First-principles data

Crystal, Space group, System, Method, Remark, Result
niobium molybdenum nitride NbMoN2, No. 187, -, r²SCAN+SOC, -, density of states N(E) averaged over approximately E_F ± 0.4 eV 0.398 states/eV per atom
CrB-type TaB, -, "neutral vacant B site (VB), 28-atom cell", DFT-r2SCAN, -, density of states N(E) averaged over approximately E_F ± 0.4 eV 0.243 states/eV per atom
tetragonal BaNi2As2, No. 139, "P at the As position (PAs), 10% P", DFT-PBE, -, density of states N(E) averaged over approximately E_F ± 0.4 eV 0.764 states/eV per atom
Zr6CN5, No. 65, -, DFT-PBEsol, -, density of states N(E) averaged over approximately E_F ± 0.4 eV 0.288 states/eV per atom
hafnium nitride Hf4N3, No. 160, "neutral vacant Hf site (VHf) (site 1 of 4), 28-atom cell", DFT-PBEsol, -, density of states N(E) averaged over approximately E_F ± 0.4 eV 0.389 states/eV per atom
HfTiSiGe, No. 1, "neutral vacant Hf site (VHf) (next to 3 Ge and 4 Si), 32-atom cell", DFT-PBEsol, -, density of states N(E) averaged over approximately E_F ± 0.4 eV 0.454 states/eV per atom
TaNb2Ru9 intermetallic, No. 164, -, PW91, -, density of states N(E) averaged over approximately E_F ± 0.4 eV 1.094 states/eV per atom
LiSr4Mg intermetallic, No. 97, "neutral Sr antisite on the Mg site (SrMg), 24-atom cell", DFT-PBE, -, density of states N(E) averaged over approximately E_F ± 0.4 eV 1.074 states/eV per atom
cobalt sulfide Co3S4, No. 227, "Mn at the Co position (MnCo) (6-fold site), 16.7% Mn", DFT-r2SCAN, "doubtful: the cells may be in different spin or electronic states, so their differences needn't come from the stated change", density of states N(E) averaged over approximately E_F ± 0.4 eV 0.384 states/eV per atom; net spin magnetic moment per cell 7.938 Bohr magnetons
Ni, -, "substitutional Mn dopant (MnNi), 12.5% Mn", DFT-PBE, -, density of states N(E) averaged over approximately E_F ± 0.4 eV 1.224 states/eV per atom; electron spin polarization in an energy window around E_F -40.88 %; net spin magnetic moment per cell 7.624 Bohr magnetons; largest single-site spin moment (m_max) 3.088 Bohr magnetons
niobium tin sulfide NbSnS4, -, "Al at the Sn position (AlSn) in a sheet, 16.7% Al", DFT (LDA), doubtful, density of states N(E) averaged over approximately E_F ± 0.4 eV 0.291 states/eV per atom
Ge2Si3C3Sn2, No. 160, "In at the Ge position (InGe) (site 2 of 2), 25% In", PBE+rVV10L, -, density of states N(E) averaged over approximately E_F ± 0.4 eV 0.132 states/eV per atom
In2GaAl3As6, C2/m, "neutral In vacancy, 36-atom cell", DFT-PBE, -, density of states N(E) averaged over approximately E_F ± 0.4 eV 0.370 states/eV per atom
magnesium copper antimonide Mg6CuSb, No. 38, "Cd at the Mg position (CdMg) (next to 2 Cu and 10 Mg), 4.17% Cd", DFT (LDA), -, density of states N(E) averaged over approximately E_F ± 0.4 eV 0.345 states/eV per atom
WRe intermetallic, No. 65, -, DFT-r2SCAN, -, density of states N(E) averaged over approximately E_F ± 0.4 eV 0.751 states/eV per atom
Y2AsBr3, No. 123, -, SCAN, -, density of states N(E) averaged over approximately E_F ± 0.4 eV 0.205 states/eV per atom